First-principles data

Within r²SCAN, LaMg$_2$Ag$_4$ (space group #139) is found to have a La 5d projected DOS at the Fermi level (states/eV per La atom) of 1.43, a La 4f projected DOS at the Fermi level (states/eV per La atom) of 0.16 and an Ag 4d projected DOS at the Fermi level (states/eV per Ag atom) of 0.039. ScV$_4$Ru$_5$ (space group #123) was studied in r²SCAN, where its Sc 3d projected DOS at the Fermi level (states/eV per Sc atom) equals 0.22, its V 3d projected DOS at the Fermi level (states/eV per V atom) equals 1.47 and its Ru 4d projected DOS at the Fermi level (states/eV per Ru atom) equals 0.50.